zircon-type HfSiO4, vacancy-H pair (V(Hf)–H(i)), charge -1, atom: Hf with 7 O at 1.97 to 2.22 Å, 3.6 Å from the defect by PBEsol ΔSCF on r²SCAN geometries (remark: such values missed their lab check, which had only other elements; the frozen core may make Hf's shifts 10 to 20% too large) => change in hafnium 4f binding energy from its perfect-crystal value -0.47 eV